First-principles data

| crystal | system | functional | remark | ΔΔE_TS (covered − clean, each vs. gas phase) [eV] |
|---|---|---|---|---|
| dissociation of adsorbed Si3H8 into adsorbed SiH3SiH2SiH2 and H on the Br-covered, Si-terminated Mo3Si(110) surface (7.4 Br nm⁻²) | A = 1.35 nm² | optB88-vdW//rev-vdW-DF2 | the same calculation in rev-vdW-DF2 missed its lab check on clean surfaces' barriers; the layer rearranges into a higher form than its reference, and a lower one may exist; only an estimate, as no saddle converged; it binds differently on the clean surface | 2.61 |
| decomposition of adsorbed WOCl4 to adsorbed WOCl3 and adsorbed Cl on silicon-terminated tetragonal WSi2(112) with 6.4 preadsorbed chlorine atoms per square nanometer | A = 1.24 nm² | rev-vdW-DF2 | this method missed its lab check on clean surfaces' barriers; the layer has a lower arrangement that the search missed; the surface itself rearranges; may include a further rebuilding of the surface; the clean surface was searched harder than the layer; only an estimate, as no saddle converged; it binds differently on the clean surface; the clean surface's value is doubtful | 2.16 |
| reaction SiCl4* → SiCl3* + Cl* on Ru/Si-terminated CsCl-type RuSi(110) precovered with 12.3 O per nm² | A = 0.97 nm² | rev-vdW-DF2 | this method missed its lab check on clean surfaces' barriers; the layer has a lower arrangement that the search missed; the surface itself rearranges; counts from the reactant's rearranged layer; the search may have missed a lower arrangement of the layer; may include a further rebuilding of the surface; only an estimate, as no saddle converged; DFT didn't follow the whole path; the clean surface's value is doubtful | 1.46 |
| dissociation of adsorbed SiHCl3 into adsorbed SiHCl2 and adsorbed Cl on the Si-terminated (011) surface of MnP-type RhSi (b < a < c setting) precovered with 20.2 Rh per nm² | A = 1.58 nm² | optB88-vdW//rev-vdW-DF2 | the same calculation in rev-vdW-DF2 missed its lab check on clean surfaces' barriers; the clean surface's value is doubtful; the saddle is mainly another motion than the bond's breaking | -0.34 |
| the reaction Al(CH3)2Cl* → Al(CH3)2* + Cl* on Al/Ni-terminated NiAl(110) precovered with 1.2 iPr-dad per nm² | 1.64 nm² cell, iPr-dad: 1,4-diisopropyl-1,4-diazabutadiene | r2SCAN+rVV10//rev-vdW-DF2 | the same calculation in rev-vdW-DF2 missed its lab check on clean surfaces' barriers; the saddle has no imaginary mode on a rigid slab; the clean surface's cell may differ in width | -0.24 |
| reaction MoO2(acac)2* → MoO2(acac)* + acac* on Mo(110) precovered with 14.3 Zn per nm² | 1.75 nm² cell, acac: acetylacetonate | rev-vdW-DF2 | this method missed its lab check on clean surfaces' barriers; DFT didn't follow the whole path; it binds differently on the clean surface | 5.35 |
| the reaction SiHCl3* → SiCl3* + H* on Si-terminated NiSi2(111) precovered with 7.8 CO per nm² | 1.15 nm² cell | rev-vdW-DF2 | this method missed its lab check on clean surfaces' barriers; the layer has a lower arrangement that the search missed; counts from the reactant's rearranged layer; the top may be too high, as its layer is in a higher form than the reactant's; the layer is metastable; only an estimate, as no saddle converged; it binds differently on the clean surface | 1.19 |
| the reaction H2O2* → 2 OH* on Rh(111) precovered with 1.9 (Cp) per nm² | 1.57 nm² cell | RPBE//rev-vdW-DF2 | the clean surface's value is doubtful; the clean surface's cell may differ in width | -0.03 |
| adsorbed Si3H8 reacting with adsorbed I to give adsorbed SiH3SiH2SiH2 plus adsorbed HI on the Si-terminated (10-12) surface of TaSi2 precovered with 6.5 I per nm² | A = 1.53 nm² | RPBE//rev-vdW-DF2 | the barrier may be too high, as the path starts above the reactants' lowest state; the surface itself rearranges; the layer rearranges into a higher form than its reference, and a lower one may exist; the search may have missed a lower arrangement of the layer; a lower path, on which other bonds change too, may exist; it binds differently on the clean surface; the clean surface's value is doubtful | 3.92 |
| surface reaction SiH2I2* → SiHI2* + H* on CoSi (100), Co/Si-terminated, carrying 1.9 EtCp per nm² beforehand | A = 1.56 nm² | r2SCAN+rVV10//rev-vdW-DF2 | the same calculation in rev-vdW-DF2 missed its lab check on clean surfaces' barriers; the slab's lower magnetic state isn't used; the clean surface's cell may differ in width; the clean surface's value is doubtful | -0.31 |
| reaction Ir(C2H4)2(acac)* → Ir(CH3C(O)CC(CH3)O)(C2H4)2* + H* on Ir(111) precovered with 7.4 O per nm² | 1.61 nm² cell, acac: acetylacetonate | RPBE//rev-vdW-DF2 | it binds differently on the clean surface | 2.12 |
| Ru(acac)2(CO)2* -> Ru(acac)2(CO)* + CO* on Ru(0001), Zn precoverage 15.7 per nm² | 1.59 nm² cell, acac: acetylacetonate | r2SCAN+rVV10//rev-vdW-DF2 | the same calculation in rev-vdW-DF2 missed its lab check on clean surfaces' barriers; it binds differently on the clean surface | 4.27 |